DFT results

When Fe1 Ru1 Si8 in #65 is calculated with DFT-PBEsol, the lowest ω_opt(Γ) (< 0 if imaginary) is -72.11 cm⁻¹.
When Cd5 Hg1 S4 Se2 in #156 is calculated with DFT-r2SCAN, the electron band mass is 0.11 m₀.